WReO₆ in P4/mmm (+3% [001] uniaxial strain) was studied in LAK, where its volume per atom equals 14.1 Å³ per atom.